Calculated properties

With transition-state theory on ωB97M-V//r²SCAN+rVV10, we obtain for the reaction O-[C3H9Si]* + MoO2Cl2 → O-MoOCl2(O[C3H9Si])* at a full inhibitor layer of (dimethylamino)trimethylsilane (bound by SiMe3(NMe2) + H* → SiC3H9* + C2H7N; 0.7 per nm²) on methylated amorphous SiO2 (a model of SiOCH), with 2.8 Si-CH3 and 1.4 OH per nm² (1.45 nm² cell, gas at 10 Pa) (remark: not checked against measurements; one patch of a glass that a learned potential made; the slab may have a lower form; with estimated vibrations) a log10 of the rate constant from the adsorbed state in s⁻¹ at 400 °C of -0.5.